{"compound": "cyclo[CH2CH2CHCHCH2CHCHCH]* + O* → cyclo[CCH2CH2CHCHCHCH2CH]* + OH* on Ir(100)", "method": "harmonic transition-state theory on r²SCAN+rVV10//rev-vdW-DF2", "remark": "the same calculation in rev-vdW-DF2 missed its lab check on barriers", "log₁₀(k1/s⁻¹), forward step, per site with θ = 1 for each adsorbed reactant, T = 200 °C": 6.8, "log₁₀(k1/s⁻¹), forward step, per site with θ = 1 for each adsorbed reactant, T = 300 °C": 7.9, "log₁₀(k1/s⁻¹), forward step, per site with θ = 1 for each adsorbed reactant, T = 400 °C": 8.6, "log10 of the site-normalized backward rate constant in s⁻¹ at unit coverages, 300 °C": 5.5}
{"compound": "the reaction Si2H6* → SiH3SiH2* + H* on Si-terminated PtSi(011) (axes b < a < c) precovered with 6.3 Cl per nm²", "system": "1.58 nm² cell", "method": "harmonic transition-state theory on RPBE//rev-vdW-DF2", "remark": "the reactant is unbound in this method, so this means little", "log10 k_fwd (s⁻¹) at 200 °C": -2.0, "log10 k_fwd (s⁻¹) at 300 °C": 0.2, "log10 k_fwd (s⁻¹) at 400 °C": 1.8}
{"compound": "reaction Ru(EtCp)2* → Ru(EtCp)* + (EtCp)* on Al-terminated RuAl(100) precovered with 1.2 (EtCp) per nm²", "system": "A = 1.61 nm²", "method": "harmonic transition-state theory on r²SCAN+rVV10//rev-vdW-DF2", "remark": "the same calculation in rev-vdW-DF2 missed its lab check on clean surfaces' barriers; the barrier may be too high, as the path starts above the reactants' lowest state; the layer rearranges into a higher form than its reference, and a lower one may exist; the search may have missed a lower arrangement of the layer; the saddle is mainly another motion than the bond's breaking; may be too fast, as any rise to the separated fragments isn't counted", "log10 k_fwd (s⁻¹) at 200 °C": -18.9, "log10 k_fwd (s⁻¹) at 300 °C": -13.4, "log10 k_fwd (s⁻¹) at 400 °C": -9.5, "log10 of the reactive sticking coefficient at 300 °C, neglecting site blocking by the layer": -25.3}
{"compound": "CH2CHCCH(a) → CHCHCCH(a) + H(a) on the Al-terminated (100) face of NiAl", "method": "harmonic transition-state theory on r²SCAN+rVV10//rev-vdW-DF2", "remark": "the same calculation in rev-vdW-DF2 missed its lab check on barriers", "log10 k_fwd (s⁻¹) at 200 °C": 1.5, "log10 k_fwd (s⁻¹) at 300 °C": 3.6, "log10 k_fwd (s⁻¹) at 400 °C": 5.1, "log10 of the site-normalized backward rate constant in s⁻¹ at unit coverages, 300 °C": 3.3, "log10 of the reactive sticking probability at 300 °C": 0.0}
{"compound": "Hf(NH)F* → HfNF* + H* on Hf/N-terminated HfN(100)", "method": "harmonic transition-state theory on rev-vdW-DF2", "remark": "this method missed its lab check on barriers; the barrier may be too low, as DFT didn't follow the whole path", "log10 k_fwd (s⁻¹) at 200 °C": 1.3, "log10 k_fwd (s⁻¹) at 300 °C": 3.3, "log10 k_fwd (s⁻¹) at 400 °C": 4.7, "log10 of the site-normalized backward rate constant in s⁻¹ at unit coverages, 300 °C": 6.3}
{"compound": "reaction TiBr* → Ti* + Br* on Si/Ti-terminated C54-TiSi2(131) (axes a < b < c)", "method": "harmonic transition-state theory on rev-vdW-DF2", "remark": "this method missed its lab check on barriers", "log10 k_fwd (s⁻¹) at 200 °C": 4.3, "log10 k_fwd (s⁻¹) at 300 °C": 5.7, "log10 k_fwd (s⁻¹) at 400 °C": 6.7, "log10 of the site-normalized backward rate constant in s⁻¹ at unit coverages, 300 °C": 11.3}
{"compound": "H2O2* → 2 OH* step on Rh(111) bearing an adlayer of 3.0 CH2CHCH2/nm²", "system": "A = 1.01 nm²", "method": "harmonic transition-state theory on optB88-vdW//rev-vdW-DF2", "remark": "the same calculation in rev-vdW-DF2 missed its lab check on clean surfaces' barriers", "log10 k_fwd (s⁻¹) at 200 °C": 13.0, "log10 k_fwd (s⁻¹) at 300 °C": 13.1, "log10 k_fwd (s⁻¹) at 400 °C": 13.1, "log10 of the site-normalized backward rate constant in s⁻¹ at unit coverages, 300 °C": -10.2}
{"compound": "the reaction Si3H8* → SiH3SiH2* + SiH3* on Ni-terminated δ-Ni2Si(100) (axes b < a < c) precovered with 2.9 PF3 per nm²", "system": "1.05 nm² cell", "method": "harmonic transition-state theory on RPBE//rev-vdW-DF2", "remark": "the layer rearranges into a higher form than its reference, and a lower one may exist; an adsorbate has partly split; it may split as it lands; the barrier may be too low, as DFT didn't follow the whole path", "log10 k_fwd (s⁻¹) at 200 °C": 9.3, "log10 k_fwd (s⁻¹) at 300 °C": 9.8, "log10 k_fwd (s⁻¹) at 400 °C": 10.2}
{"compound": "N2H4* → NH2NH* + H* on Ru(0001) precovered with 2.9 PF3/nm²", "system": "A = 1.02 nm²", "method": "harmonic transition-state theory on optB88-vdW//rev-vdW-DF2", "remark": "the same calculation in rev-vdW-DF2 missed its lab check on clean surfaces' barriers", "log10 k_fwd (s⁻¹) at 200 °C": 4.4, "log10 k_fwd (s⁻¹) at 300 °C": 6.0, "log10 k_fwd (s⁻¹) at 400 °C": 7.1, "log10 of the site-normalized backward rate constant in s⁻¹ at unit coverages, 300 °C": 0.7}
{"compound": "the reaction CoCl2* → CoCl* + Cl* on Co/Si-terminated CoSi(100) precovered with 5.1 I per nm²", "system": "1.17 nm² cell", "method": "harmonic transition-state theory on optB88-vdW//rev-vdW-DF2", "remark": "the same calculation in rev-vdW-DF2 missed its lab check on clean surfaces' barriers; the layer rearranges into a higher form than its reference, and a lower one may exist; the search may have missed a lower arrangement of the layer", "log10 k_fwd (s⁻¹) at 200 °C": 6.8, "log10 k_fwd (s⁻¹) at 300 °C": 7.8, "log10 k_fwd (s⁻¹) at 400 °C": 8.4, "log10 of the site-normalized backward rate constant in s⁻¹ at unit coverages, 300 °C": 7.5, "log10 of the reactive sticking coefficient at 300 °C, neglecting site blocking by the layer": 0.0}
{"compound": "the reaction SiHI* → SiH* + I* on Si-terminated Mo5Si3(110)", "method": "harmonic transition-state theory on rev-vdW-DF2", "remark": "this method missed its lab check on barriers", "log10 k_fwd (s⁻¹) at 200 °C": 9.6, "log10 k_fwd (s⁻¹) at 300 °C": 10.1, "log10 k_fwd (s⁻¹) at 400 °C": 10.4, "log10 of the site-normalized backward rate constant in s⁻¹ at unit coverages, 300 °C": 4.4}
{"compound": "reaction CoCp(CO)2* → CoCp(CO)* + CO* on Si-terminated CoSi2(111) precovered with 3.4 (Cp) per nm²", "system": "A = 1.49 nm²", "method": "harmonic transition-state theory on r²SCAN+rVV10//rev-vdW-DF2", "remark": "the same calculation in rev-vdW-DF2 missed its lab check on clean surfaces' barriers; the barrier may be far too high, as the path may not begin at the reactant's lowest pose; the layer rearranges into a higher form than its reference, and a lower one may exist; the search may have missed a lower arrangement of the layer; may be too fast, as any rise to the separated fragments isn't counted", "log10 k_fwd (s⁻¹) at 200 °C": 0.1, "log10 k_fwd (s⁻¹) at 300 °C": 1.9, "log10 k_fwd (s⁻¹) at 400 °C": 3.2, "log10 of the reactive sticking coefficient at 300 °C, neglecting site blocking by the layer": -9.0}
{"compound": "the reaction MoO2I2* + Al* → MoO2I* + AlI* on Mo(111)", "method": "harmonic transition-state theory on rev-vdW-DF2", "remark": "this method missed its lab check on barriers; a bond is so stretched that an adsorbate may be little more than its pieces; the barrier may be far too high, as the path may not begin at the reactant's lowest pose", "log₁₀(k1/s⁻¹), forward step, per site with θ = 1 for each adsorbed reactant, T = 200 °C": 1.7, "log₁₀(k1/s⁻¹), forward step, per site with θ = 1 for each adsorbed reactant, T = 300 °C": 3.7, "log₁₀(k1/s⁻¹), forward step, per site with θ = 1 for each adsorbed reactant, T = 400 °C": 5.0}
{"compound": "NO(a) → N(a) + O(a) dissociation step on the Pt(111) facet", "method": "harmonic transition-state theory on r²SCAN+rVV10//rev-vdW-DF2", "remark": "the same calculation in rev-vdW-DF2 missed its lab check on barriers", "log10 k_fwd (s⁻¹) at 200 °C": -9.2, "log10 k_fwd (s⁻¹) at 300 °C": -5.4, "log10 k_fwd (s⁻¹) at 400 °C": -2.7, "log10 of the site-normalized backward rate constant in s⁻¹ at unit coverages, 300 °C": -8.1}
{"compound": "the reaction AlH(CH3O)* → Al(CH3O)* + H* on Al-terminated D023-ZrAl3(110)", "method": "harmonic transition-state theory on RPBE//rev-vdW-DF2", "log10 k_fwd (s⁻¹) at 200 °C": 6.5, "log10 k_fwd (s⁻¹) at 300 °C": 7.6, "log10 k_fwd (s⁻¹) at 400 °C": 8.4, "log10 of the site-normalized backward rate constant in s⁻¹ at unit coverages, 300 °C": 11.6}
{"compound": "dissociation of adsorbed SiBrI2 into adsorbed SiI2 and adsorbed Br on the Si-terminated (021) surface of ZrSi2 (c < a < b setting)", "method": "harmonic transition-state theory on RPBE//rev-vdW-DF2", "log10 k_fwd (s⁻¹) at 200 °C": 8.8, "log10 k_fwd (s⁻¹) at 300 °C": 9.5, "log10 k_fwd (s⁻¹) at 400 °C": 10.0, "log10 of the site-normalized backward rate constant in s⁻¹ at unit coverages, 300 °C": 1.8}
{"compound": "reaction Ni(CH2CHCH2)(Cp)* → Ni(cyclo[CCHCHCHCH])(CH2CHCH2)* + H* on Si-terminated NiSi2(111) precovered with 2.6 N(CH3)2 per nm²", "system": "A = 1.15 nm²", "method": "harmonic transition-state theory on r²SCAN+rVV10//rev-vdW-DF2", "remark": "the same calculation in rev-vdW-DF2 missed its lab check on clean surfaces' barriers; may be too fast, as any rise to the separated fragments isn't counted", "log10 k_fwd (s⁻¹) at 200 °C": 1.7, "log10 k_fwd (s⁻¹) at 300 °C": 3.7, "log10 k_fwd (s⁻¹) at 400 °C": 5.1, "log10 of the reactive sticking coefficient at 300 °C, neglecting site blocking by the layer": -2.6}
{"compound": "elementary step NH2* → NH* + H* on the Al/Cu-terminated η2-CuAl(001) surface, with cell axes ordered b < c < a", "method": "harmonic transition-state theory on rev-vdW-DF2", "remark": "this method missed its lab check on barriers", "log10 k_fwd (s⁻¹) at 200 °C": -0.8, "log10 k_fwd (s⁻¹) at 300 °C": 1.7, "log10 k_fwd (s⁻¹) at 400 °C": 3.4, "log10 of the site-normalized backward rate constant in s⁻¹ at unit coverages, 300 °C": 6.1}
{"compound": "TaF* to Ta* + F* step over Si-terminated TaSi2(10-12) pre-covered by Cl at 3.9 per nm²", "system": "A = 1.53 nm²", "method": "harmonic transition-state theory on r²SCAN+rVV10//rev-vdW-DF2", "remark": "the same calculation in rev-vdW-DF2 missed its lab check on clean surfaces' barriers", "log10 k_fwd (s⁻¹) at 200 °C": -1.9, "log10 k_fwd (s⁻¹) at 300 °C": 0.6, "log10 k_fwd (s⁻¹) at 400 °C": 2.3}
{"compound": "formation of NiCl* and Cl* from NiCl2* on the Ni/Si-terminated NiSi(111) slab with CH3 preadsorbed at a surface density of 5.2 nm⁻²", "system": "A = 1.16 nm²", "method": "harmonic transition-state theory on r²SCAN+rVV10//rev-vdW-DF2", "remark": "the same calculation in rev-vdW-DF2 missed its lab check on clean surfaces' barriers; the layer rearranges into a higher form than its reference, and a lower one may exist; it may split as it lands; the barrier may be too high, as the path starts above the reactants' lowest state", "log10 k_fwd (s⁻¹) at 200 °C": 3.1, "log10 k_fwd (s⁻¹) at 300 °C": 4.8, "log10 k_fwd (s⁻¹) at 400 °C": 5.9}
{"compound": "elementary step MoOCl4(ads) + SiCl3(ads) → MoOCl3(ads) + SiCl4(ads) on Mo/Si-terminated tetragonal MoSi2(110)", "method": "harmonic transition-state theory on r²SCAN+rVV10//rev-vdW-DF2", "remark": "the same calculation in rev-vdW-DF2 missed its lab check on barriers", "log₁₀(k1/s⁻¹), forward step, per site with θ = 1 for each adsorbed reactant, T = 200 °C": 6.3, "log₁₀(k1/s⁻¹), forward step, per site with θ = 1 for each adsorbed reactant, T = 300 °C": 7.4, "log₁₀(k1/s⁻¹), forward step, per site with θ = 1 for each adsorbed reactant, T = 400 °C": 8.2, "log10 of the site-normalized backward rate constant in s⁻¹ at unit coverages, 300 °C": 4.6}
{"compound": "the reaction CH3NH2* → CH2NH2* + H* on Al-terminated Ni2Al3(10-11)", "method": "harmonic transition-state theory on RPBE//rev-vdW-DF2", "log10 k_fwd (s⁻¹) at 200 °C": -2.3, "log10 k_fwd (s⁻¹) at 300 °C": 0.2, "log10 k_fwd (s⁻¹) at 400 °C": 2.0, "log10 of the site-normalized backward rate constant in s⁻¹ at unit coverages, 300 °C": -3.2, "log10 of the reactive sticking probability at 300 °C": -9.9}
{"compound": "reaction Al(C2H5)2Cl* → Al(C2H5)Cl* + C2H5* on Al/Cu-terminated θ-CuAl2(101)", "method": "harmonic transition-state theory on optB88-vdW//rev-vdW-DF2", "remark": "the same calculation in rev-vdW-DF2 missed its lab check on barriers; the saddle is mainly another motion than the bond's breaking", "log10 k_fwd (s⁻¹) at 200 °C": 7.4, "log10 k_fwd (s⁻¹) at 300 °C": 8.3, "log10 k_fwd (s⁻¹) at 400 °C": 8.8, "log10 of the site-normalized backward rate constant in s⁻¹ at unit coverages, 300 °C": 8.5, "log10 of the reactive sticking probability at 300 °C": 0.0}
{"compound": "Si(CH3)2(N(C(CH3)(NCH3))(CH3))* → Si(CH3)(N(C(CH3)(NCH3))(CH3))* + CH3* on the Co(0001) surface", "method": "harmonic transition-state theory on optB88-vdW//rev-vdW-DF2", "remark": "the same calculation in rev-vdW-DF2 missed its lab check on barriers", "log10 k_fwd (s⁻¹) at 200 °C": 4.9, "log10 k_fwd (s⁻¹) at 300 °C": 6.3, "log10 k_fwd (s⁻¹) at 400 °C": 7.2, "log10 of the site-normalized backward rate constant in s⁻¹ at unit coverages, 300 °C": 6.4}